r2SCAN meta-GGA gives monoclinic ZnHgMg2S4 (Cm, no. 8) (under biaxial strain of -1.5% in the (010) plane) a median energy of optical excitations of 6.668 eV, an E_strain of 3.441 meV atom⁻¹ and an avg. in-plane stress (+ = tension) of -1.564 GPa.
HLE17 predicts that trigonal HfSn3S3Se5 (P3m1, no. 156) has a median energy of optical excitations of 4.642 eV.
rev-vdW-DF2 predicts that Pb3CdSe4 (Amm2) (at 4 GPa) has a median energy of optical excitations of 2.500 eV.
HSE06 hybrid DFT gives orthorhombic InCd2NaS4 (Fmm2, no. 42) a median energy of optical excitations of 6.864 eV.
r2SCAN meta-GGA predicts that trigonal Al2ScLaO6 (P-3m1, no. 164) (ε_[11-20] = +0.5%, uniaxial) has a median energy of optical excitations of 9.642 eV, an E_strain of 0.099 meV atom⁻¹ and a tension-positive uniaxial stress of 0.607 GPa.
HSE06+BSE gives rhombohedral WHgF6 (R-3, no. 148) a median energy of optical excitations of 4.485 eV.
DFT (PBEsol) predicts that double perovskite TaAlSr2O6 (Fm-3m, no. 225) (under biaxial strain of +1.5% in the (110) plane) has a median energy of optical excitations of 8.517 eV, an E_strain of 5.744 meV atom⁻¹ and an avg. in-plane stress (+ = tension) of 5.355 GPa.
HSE06 hybrid DFT predicts that Li2CdSiS2Se2 (Cc) has a median energy of optical excitations of 7.397 eV.
LAK gives orthorhombic Al4CO4 (Cmc21, no. 36) (sheared by +2.25% between the [010] and [100] axes) a median energy of optical excitations of 10.08 eV.
Hartree-Fock gives tetragonal CdBa2Se2F2 (P-4m2, no. 115) (sheared by +3.6% between the [100] and [001] axes) a median energy of optical excitations of 13.72 eV.
HSE06+BSE gives SnSe (I4/mmm) (on the lattice of PbSe) a median energy of optical excitations of 2.341 eV.
HSE06 hybrid DFT gives 2H-WSe2 (P63/mmc) (+3.38% shear strain between [1-100] and [11-20]) a median energy of optical excitations of 4.915 eV.
r2SCAN+rVV10 predicts that Mg2Sn3ZnO6 (Pm) has a median energy of optical excitations of 5.304 eV.
rev-vdW-DF2 gives orthorhombic AgS2TaO7 (Cmcm, no. 63) a median energy of optical excitations of 6.956 eV.
LAK predicts that rhombohedral AgCa2LiCl6 (R3, no. 146) (pressure: 1 GPa) has a median energy of optical excitations of 10.00 eV.
DFT (PBEsol) gives rhombohedral InKC2O6 (R-3, no. 148) a median energy of optical excitations of 10.46 eV.